Calculated properties

c-BN, H<sub>i</sub> center, in the lowest form on its migration path by r²SCAN (remark: not checked against measurements) => lowest diagonal component of the elastic dipole tensor in its principal axes, for charge state -1 and a Fermi level at the valence band edge (positive if it swells the crystal) 10.2 eV, elastic dipole tensor, middle principal component, q = -1, E<sub>F</sub> at VBM, positive if the defect expands the lattice 10.2 eV, largest principal value of the elastic dipole tensor in charge state -1 with the Fermi level at the VBM (positive for lattice expansion) 13.5 eV
SiI4 adsorbed on α-cristobalite SiO2(101) with 2.4 OSiMe3 and 2.4 OH per nm², coverage 0.61 per nm², intact by r²SCAN+rVV10 (remark: distant slab atoms move, so it may depend on the cell's size; one of several forms of this termination) => net atoms-in-molecules (Bader) charge on the adsorbate 0.06 e, vacuum level shift upon adsorption 0.12 eV
model of the native oxide film on cobalt, wurtzite CoO(0001) with bridging OH at a surface density of 5.7 nm⁻², reaction MoCl5 → MoCl5* (between the inhibitors) at a full inhibitor layer of acetic acid (bound by AcOH + OH* → C2H3O2* + H2O; 5.7 per nm²), less one molecule per cell,, 1.40 nm² cell by rev-vdW-DF2//r²SCAN+rVV10 (remark: not checked against measurements; its electronic state is in doubt; this method nearly closes the oxide's gap) => reaction energy with the products still adsorbed, referenced to the separated reactants -1.79 eV
Ir in Fm-3m, #225, free-standing (100) nanofilm (thickness 1.16 nm), 6 atomic layers, with 6.7 Cl atoms/nm² adsorbed in an ordered layer on the top face by RPBE on rescaled r²SCAN geometries (remark: this method missed its lab check on elements' work functions) => (Φ<sub>top</sub> + Φ<sub>bottom</sub>)/2 5.36 eV